Computed values

Within PBEsol, BiC2Sc4Zn in P-6m2 is found to have a theoretical band-gap energy of 0.00 eV.